Zr2N2O (space group Cc, #9); PBE; mean distance from the Zr site to its first shell of neighbours: 2.193 Å